Calculated properties

* LaTiO2N (space group Imma): r2SCAN band gap pressure coefficient -0.5 meV/GPa, computed change in band gap per unit volumetric strain 0.11 eV, computed slope of the minimum direct gap vs. ln(V/V_0) 0.11 eV, bulk modulus (K) 208 GPa